Computed values

## a-Si3N4 (4.3 F nm⁻², 4.3 NH nm⁻²), etch step (*N)3SiF + HCl(g) → (*N)2SiClF + *NH (HCl breaking the Si-N back bond), Si center, neighbors before reaction F (1.58 Å), N (1.73 Å), N (1.77 Å) and N (1.80 Å), scission of the 1.77 Å bond, 1.16 nm² cell
rev-vdW-DF2//r2SCAN+rVV10 results
remark: r2SCAN+rVV10 missed its lab check on barriers; a higher saddle may lie on the way; its edge-sharing tetrahedra may be unusually reactive; one patch of a glass that a learned potential made; one site of one small amorphous model; the saddle covers only a later part of the step; the surface is metastable, as it has a lower form
E(TS) − E(adsorbed reactants): 0.97 eV
transition-state energy relative to the separated reactants: 0.58 eV

## gas-phase dissociative ionization e⁻ + SiMe2F(NHSiMe3) → SiMe2(NHSiMe3) + F⁺ + 2 e⁻
B2GP-PLYP-D3(BJ)//ωB97X-D3(BJ) results
remark: not checked against measurements
minimum energy thermochemically required for the reaction at 0 K: 24.25 eV

## alpha-SnO (space group P4/nmm), Gd_Sn center, under the most favourable growth conditions for the dopant, Δμ_Gd = -5.67 eV and Δμ_Sn = 0 eV relative to the elemental phases
r2SCAN+rVV10 with HSE06 band edges + a hydrogenic model with r2SCAN's band mass results
remark: an unsure finite-size correction; the guest's 4f shell is frozen; not checked against measurements
charge-state 0 formation energy (EF at the VB maximum): 2.01 eV

## H-terminated Si(100)-(2×1), one H per dimer atom, etch step (*Si)2(*SiH)SiH + HF(g) + H2O(g) → (*Si)2SiHF + *SiH2 + H2O(g) (HF breaking the Si-Si dimer bond, with H2O as the proton's relay), 1.18 nm² surface cell
transition-state theory on ωB97M-V//r2SCAN+rVV10 results
remark: r2SCAN+rVV10 missed its lab check on barriers
log10 of the kinetic constant in s⁻¹ for the adsorbed molecule passing over the barrier at 25 °C: -11.4
log10 of the kinetic constant in s⁻¹ for the adsorbed molecule passing over the barrier at 250 °C: -2.0
log10 of the kinetic constant in s⁻¹ for the adsorbed molecule passing over the barrier at 600 °C: 3.0

## hydrolytic Si–N scission mediated by aqueous H3PO4 in a Si(NH2)3-NH2 cluster representing silicon nitride, extra explicit waters: 3, etchant: 1 M, mechanism: associative
PBE0-D3(BJ)/SMD//B3LYP-D4 results
remark: this method missed its lab check
relative Gibbs energy of the pre-reactive complex (25 °C, separated reactants as zero): -33.2 kJ/mol
G(TS1) − G(separated reactants) for Si–O formation at 25 °C: 5.9 kJ/mol
Gibbs free energy at 25 °C of adduct intermediate Int1 referenced to the infinitely separated reactants: -29.4 kJ/mol
ΔG(separated reactants → TS2) at 25 °C (H transfer): -17.0 kJ/mol
ΔG(separated reactants → adduct Int2) at 25 °C: -21.5 kJ/mol
G(INT3, adduct) − G(separated reactants) at 25 °C: -77.1 kJ/mol

## the reaction MoO2(NH2)Cl* → MoO2Cl* + NH2* on Mo/N-terminated β-Mo2N(001)
optB88-vdW//rev-vdW-DF2 results
remark: this method puts whole depositions too far uphill
ΔE_rxn (species adsorbed separately): 0.78 eV

## monoclinic HfO2, H_i center, charge 0, spin 1/2, about C1 symmetry, nucleus: O with 4 Hf at 2.14 to 2.26 Å, 2.47 Å from the atom with the most spin
r2SCAN on HSE06 geometries results
remark: this charge is never the stable one; the sign means little, as η is near 1
CQ(¹⁷O): 0.67 MHz

## Ni2ZnGe (space group Fm-3m)
r2SCAN meta-GGA results
a: 5.7356 Å

## melt-quenched amorphous InGaZnO4 (quench rate 270 K/ps), O atom (bonded to 1 In, 1 Ga and 1 Zn at 1.83 to 2.17 Å), defect-free, melt-quenched sample 1
HSE06 on r2SCAN geometries results
remark: such values missed their lab check; a learned potential made the glass
electric quadrupole coupling constant C_Q of the O-17 nucleus: 3.77 MHz

## free pair of neutral beryllium and zirconium atoms, vs. Ecm, classical scattering on the repulsive part of V(r), lowest state found
scalar-relativistic PBE0 results
remark: not checked against measurements
cross section for momentum transfer at an energy of 100 eV: 2.26 Å²
cross section for momentum transfer at an energy of 300 eV: 1.20 Å²
cross section for momentum transfer at an energy of 1000 eV: 0.526 Å²
cross section for momentum transfer at an energy of 3000 eV: 0.208 Å²

## gas-phase dissociative electron attachment e⁻ + Sr(C5Me5)2 → Sr(C5Me5) + C5Me5⁻
ωB97M-V//ωB97X-D3(BJ) results
remark: not checked against measurements
minimum energy thermochemically required for the reaction at 0 K: 2.20 eV

## TaCl5/(2×1)-O/Mo(110) with half a monolayer of threefold-site O, coverage 0.89 per nm², reacted: split into TaCl4 (on Mo and O) and Cl (on Mo), 1 Ta-Cl bond opened
rev-vdW-DF2 results
remark: not checked against measurements; other products may be lower
adsorption energy of the reacted state relative to the gas-phase molecule (negative if exothermic): -2.97 eV